compound	space group	theory	coefficient of direct absorption for 589 nm light [per μm]	ideal solar conversion efficiency of a 0.5 micron thick PV cell without phonon-assisted absorption [%]
LaCu4Ga	F-43m	r²SCAN shifted to the HSE06 gap	100	4.3
LiVFeSi	F-43m	r²SCAN shifted to the HSE06 gap	100	16.3
sperrylite (platinum diarsenide)	-	r²SCAN shifted to the HSE06 gap	40	9.4
K2FeIO6	Fm-3m	r²SCAN shifted to the HSE06 gap	0.00	11.3
AgAsBr₆Fr₂	Fm3̄m, cubic	r²SCAN+rVV10 shifted to the HSE06 gap	0.00	4.8
AlGa₇P₈	F4̄3m, cubic	r²SCAN shifted to the HSE06 gap	0.00	6.7
B₁₂BaSn	Fm3̄m, cubic	r²SCAN shifted to the HSE06 gap	0.026	3.0
AlMgOsTa	F4̄3m, cubic	r²SCAN shifted to the HSE06 gap	48	13.9
Li₂SbTl	Fm3̄m, cubic	r²SCAN shifted to the HSE06 gap	120	14.2
Au₃Sb₄Tb₃	I4̄3d, cubic	r²SCAN shifted to the HSE06 gap	79	23.2
CoLiSnZr	F4̄3m, cubic	r²SCAN shifted to the HSE06 gap	0.00	11.7
GeSe₄Y₂	Fd3̄m, cubic	r²SCAN+rVV10 shifted to the HSE06 gap	31	29.7
Al₈As₇Sb	F4̄3m, cubic	r²SCAN shifted to the HSE06 gap	0.23	11.3
Al₄AsSb₃	P4̄3m, cubic	r²SCAN+rVV10 shifted to the HSE06 gap	1.2	20.0
F₆TiZr	R3̄m, rhombohedral	r²SCAN+U shifted to the HSE06 gap	14	14.5
FeSiW	F4̄3m, cubic	r²SCAN shifted to the HSE06 gap	18	8.5